DFT results

LAK predicts that bromine substituting for tellurium in Cs2NaLiTe2 (cesium sodium lithium telluride) (space group P-4m2, No. 115) (1-in-8 replacement) has a calculated max. energy gap near E_F of 2.570 eV and a calculated HOMO-LUMO gap of 0.000 eV.